Computed values

Within LAK on r²SCAN geometries, an In atom (bonded to 4 O and 1 H; to 6 O without the defect; 1.85 Å from the defect) at interstitial H (charge -1; as H on metal; nearest metals Zn at 1.8 Å, In at 1.8 Å, In at 2.6 Å, In at 3.2 Å and Ga at 3.3 Å) in InGaZnO4 in the amorphous phase (remark: such values missed their lab check, which had only other elements; a learned potential made the glass; usually not the lowest form at this charge; includes a lasting rearrangement of the glass) is found to have a ¹¹⁵In quadrupolar coupling constant C_Q of 149 MHz.